DFT results

At the ωB97M-V//r2SCAN+rVV10 level, isopropoxodimethylaluminium adsorbed on a full inhibitor layer of acetic acid (bound by AcOH + OH* → C2H3O2* + H2O; 3.4 per nm²), less one molecule per cell, on amorphous SiO2 film surface with an areal OH density of 4.1/nm² (surface cell area 1.45 nm²) (remark: not checked against measurements; one patch of a glass that a learned potential made; the slab has a lower form) shows an adsorption energy for molecular (undissociated) adsorption, negative if favorable of -1.43 eV.